[OFR2] CoNiGa2 (space group P4/mmm): density of states within about 0.2 eV of the Fermi level = 0.372 states/eV per atom, mean Fermi velocity = 5.665 10⁵ m/s, spin polarisation near the Fermi level = 3.07 %, largest spin moment on one atom = 0.847 μB